Computed values

Formula, Symmetry, System, Theory, Remark, Isotropic part of the ⁷⁵As hyperfine interaction [MHz], ⁷⁵As anisotropic hyperfine constant b (A∥ = a + 2b) [MHz]
zinc-blende GaAs, F-43m, "As on Ga's site next to O on As's site, charge 0, spin 1/2, about C3v symmetry, nucleus: As with 3 As at 2.49 Å, part of the defect and with the most spin", r²SCAN on HSE06 geometries, this charge is never the stable one; the cell is far too small for this state; the isotropic part lacks core polarization; in a test radical the isotropic part was over 25% off the all-electron value, 623, 20.8